First-principles data

crystal, space group, theory, result
FrAuH3, #139, r2SCAN, conduction-band density-of-states effective mass 1.9 m₀; effective density of states in the conduction band at 300 K 6.6e+19 cm^-3; gap to the next-higher conduction band 0.98 eV; hole effective mass 0.85 m₀; DOS effective mass m*_DOS (holes) 3.2 m₀; VB effective density of states at 300 K 1.4e+20 cm^-3
Mg2MnSbO6, #1, r2SCAN+U, conduction-band density-of-states effective mass 10 m₀; effective density of states in the conduction band at 300 K 8.1e+20 cm^-3; energy of the next same-spin conduction band above the lowest conduction band 1.82 eV; hole effective mass 9.6 m₀; DOS effective mass m*_DOS (holes) 14 m₀; VB effective density of states at 300 K 1.3e+21 cm^-3
Fr4CuSi2O7, #2, r2SCAN, conduction-band density-of-states effective mass 14 m₀; effective density of states in the conduction band at 300 K 1.3e+21 cm^-3; energy of the next same-spin conduction band above the lowest conduction band 0.88 eV; hole effective mass 50 m₀; DOS effective mass m*_DOS (holes) 14 m₀; VB effective density of states at 300 K 1.4e+21 cm^-3
H-NdBO3, -, r2SCAN, conduction-band density-of-states effective mass 5.7 m₀; effective density of states in the conduction band at 300 K 3.4e+20 cm^-3; gap to the next-higher conduction band 0.12 eV; hole effective mass 2.8 m₀; DOS effective mass m*_DOS (holes) 3.3 m₀; VB effective density of states at 300 K 1.5e+20 cm^-3
AgBi3S5, C2/m, r2SCAN, conduction-band density-of-states effective mass 0.50 m₀; effective density of states in the conduction band at 300 K 8.8e+18 cm^-3; gap to the next-higher conduction band 0.11 eV; hole effective mass 0.81 m₀; DOS effective mass m*_DOS (holes) 0.98 m₀; VB effective density of states at 300 K 2.4e+19 cm^-3
K2HgPo, Fm-3m, r2SCAN+rVV10, conduction-band density-of-states effective mass 0.87 m₀; effective density of states in the conduction band at 300 K 2e+19 cm^-3; gap to the next-higher conduction band 0.67 eV; hole effective mass 0.63 m₀; DOS effective mass m*_DOS (holes) 1.9 m₀; VB effective density of states at 300 K 6.8e+19 cm^-3
C10H16BrN3, Cc, r2SCAN+rVV10, conduction-band density-of-states effective mass 9.6 m₀; effective density of states in the conduction band at 300 K 7.4e+20 cm^-3; gap to the next-higher conduction band 0.03 eV; hole effective mass 12 m₀; DOS effective mass m*_DOS (holes) 7.1 m₀; VB effective density of states at 300 K 4.7e+20 cm^-3
Na5HF4, #166, r2SCAN, conduction-band density-of-states effective mass 0.57 m₀; effective density of states in the conduction band at 300 K 1.1e+19 cm^-3; gap to the next-higher conduction band 0.92 eV; hole effective mass 2.0 m₀; DOS effective mass m*_DOS (holes) 4.1 m₀; VB effective density of states at 300 K 2.1e+20 cm^-3